DFT results

Zn2Rh2Sr (#139) by DFT (PBEsol) -> V/N 19 A^3/atom
ZrLi2Cs2Se4 (#21), As(Se) center, on 1 of 16 sublattice sites by DFT (PBEsol) -> substitutional energy 2.6 eV
Ca4PtAu, (001) film, about 11 Å thick (on the ordered crystal's own axes) by hybrid DFT (HSE06) -> electron work function 2.9 eV
Ga3AlAs4 (P21), neutral Ga-on-As antisite (site 4 of 4), 64-atom cell, from the pure elements by DFT (r2SCAN) -> formation energy 1.5 eV
BiPtSb (#198), (001) facet, 13.2 Å thick film by SevenNet-0 (machine-learned potential) -> surface energy 0.4 J/m^2
ZrCr2S4, (001) thin film, ≈11-Å-thick layer with the outermost S substituted by O, indices in the ordered crystal's lattice basis by hybrid DFT (HSE06) (remark: doubtful) -> electron work function 5.5 eV
In3AlP4 (R-3m), (11-20) surface, 9.5 Å film by DFT (PBEsol) -> surface energy 0.7 J/m^2
AlTa2Zr2C3 (#156) by DFT (r2SCAN) -> lattice parameter a 3.219 Å, unit-cell parameter c 24.78 Å
Nb2Se (P4/nmm), sheet, 3 layers by rev-vdW-DF2 -> DOS within ~0.2 eV of EF 0.652 states/eV per atom
Y4AsSe3 (#221), As(i)⁰ center, 32-atom simulation cell, with respect to the elemental phases by r2SCAN+D3(BJ) -> formation energy 2.8 eV
beryllium diphosphide (#15) by hybrid DFT (HSE06) -> calculated largest Eg near the Fermi energy 1.545 eV, calculated energy separation between the highest filled and lowest empty states 1.545 eV
Sc2SbTe (#194), (11-20) facet, 6.1 Å thick film by DFT (PBEsol) -> electron work function 3.9 eV
CdAg2SiSe2Te2 (#5), Zn(Ag) center, 25% Zn-doped by DFT (r2SCAN) -> lattice parameter a 13.31 Å, lattice constant b 6.202 Å, unit-cell parameter c 6.171 Å, average distance from the impurity site to the 4 nearest atoms 2.589 Å, relative change in volume per atom 0.070 %
PdPt2Ti2 (#127), (100) facet, 14.6 Å thick film by hybrid DFT (HSE06) -> electron work function 4.3 eV
ordered ZnS0.625Te0.375 (#8) by r2SCAN+rVV10+SOC -> formation energy per atom -0.8 eV per atom
ordered Ga0.75Al0.25P0.75Sb0.25 (#160), Vac(Sb)⁰ center, 32-atom simulation cell, with respect to the elemental phases by vdW-DF2 (remark: doubtful: it includes the strain energy of another functional's geometry) -> formation energy -0.1 eV
Nb2VSe4 (C2/m), (010) surface, 3.4 Å film by DFT-LDA (remark: not the ground state) -> electron work function 4.6 eV
ordered Hf0.75Zr0.25S2, Te(S) center (next to 2 Hf and 1 Zr) in a sheet, on 1 of 24 sublattice sites by N12-SX -> IP 6.7 eV
AuKI4O12 (#1), Sn(I) center (site 3 of 4), 8.33% Sn-doped by CAM-B3LYP (remark: doubtful) -> calculated largest Eg near the Fermi energy 3.859 eV
MoMnGaC (P-3m1) by DFT (PBEsol) -> net magnetization 0.5 μB/atom
Ba2SrFe3O9 (P-3m1) by DFT (r2SCAN) -> net magnetization 0.8 μB/atom
Ca3AgAu2PSb2 (Amm2) by BEEF-vdW -> formation energy per atom -0.7 eV per atom
AlZrSe (P4/nmm) by hybrid DFT (HSE06) -> DOS within ~0.4 eV of EF 0.553 states/eV per atom
Pt3NiPd8Co4 (#160) by PET-OMat-S (machine-learned potential) -> single-crystal elastic constant C44 57.75 GPa, maximum zone-centre vibrational frequency of the computational cell 257.4 1/cm, Poisson's ratio from the Hill-averaged bulk and shear moduli 0.332, longitudinal wave velocity of the polycrystalline aggregate 4.580 km/s, isotropic aggregate VS 2.297 km/s, Debye temperature from elastic wave velocities 317.1 K